Calculated properties

At the MACE-MPA-0 (machine-learned potential) level, the (001) YNiAu surface (P2_1/c, No. 14) (10.3 Å thin film) shows a specific surface energy of 1.22 J/m^2.
At the PET-OMat-S (machine-learned potential) level, the (010) LaPd2Sn2 surface (C2/m, No. 12) (6.8 Å thin film) shows a specific surface energy of 1.02 J/m^2.
At the LDA level, the (001) YCo4Sn6 surface (I-42m, No. 121) (13.9 Å thin film) (remark: doubtful: it includes the strain energy of another functional's geometry) shows a specific surface energy of 1.29 J/m^2.
According to PBEsol, the (001) surface of Ta2W (I4/mmm) (19.5 Å film) has a specific surface energy of 3.00 J/m^2.
At the rSCAN level, the (001) VSn surface (I4/mmm, No. 139) (14.8 Å thin film) (remark: doubtful: it includes the strain energy of another functional's geometry) shows a specific surface energy of 0.63 J/m^2.
According to HSE06, the (110) TaRhCoZn surface (F-43m, No. 216) (6.4 Å thin film) (remark: doubtful: it includes the strain energy of another functional's geometry) has a specific surface energy of 2.37 J/m^2.
At the PET-OMat-S (machine-learned potential) level, the (100) surface plane of gadolinium(III) telluride (Gd2Te3) (Pnma, No. 62) (11.9 Å thin film) shows a specific surface energy of 0.25 J/m^2.
At the PBEsol level, the (010) MgHgZnS3 surface (Imm2, No. 44) (4.0 Å thin film) shows a specific surface energy of 0.37 J/m^2.
At the PBEsol level, the (11-20) surface of Rh2Co3Ni (P3m1) (5.1 Å film) shows a specific surface energy of 2.76 J/m^2.
According to r2SCAN, the (010) PuNiC2 surface (Amm2, No. 38) (6.8 Å thin film) (remark: doubtful: the cell isn't fully relaxed) has a specific surface energy of 1.95 J/m^2.
At the SevenNet-l3i5+D3(BJ) (machine-learned potential) level, the (010) surface of orthorhombic ZnGeN2 (Pna21) (6.4 Å film) shows a specific surface energy of 2.07 J/m^2.
According to PBEsol+SOC, the (110) UAu2Al2 surface (Cmme, No. 67) (4.3 Å thin film) (remark: not the ground state) has a specific surface energy of 1.42 J/m^2.